Calculated properties

Tl5V3O12 [C2/c] / Slack's formula on r2SCAN+U's elastic constants / Slack-model lattice thermal conductivity κL at 300 K 0.7 W/mK
CuRhO2 [P63/mmc] / Slack's formula on r2SCAN+U's elastic constants / Slack-model lattice thermal conductivity κL at 300 K 2.4 W/mK
Al6 Be6 C3 S4 Se5 [P-4m2] / Slack's formula on r2SCAN's elastic constants / Slack-model lattice thermal conductivity κL at 300 K 10.7 W/mK
O4 Ra2 Si1 [Pnma] / Slack's formula on r2SCAN's elastic constants / Slack-model lattice thermal conductivity κL at 300 K 1.7 W/mK
C9 Ge1 Si8 [I-4m2] / Slack's formula on r2SCAN's elastic constants / Slack-model lattice thermal conductivity κL at 300 K 83.6 W/mK
K2 S4 Si1 [P-1] / Slack's formula on r2SCAN's elastic constants / Slack-model lattice thermal conductivity κL at 300 K 0.9 W/mK
Li3Be3As2P [P4/nmm] / Slack's formula on r2SCAN's elastic constants / Slack-model lattice thermal conductivity κL at 300 K 6.0 W/mK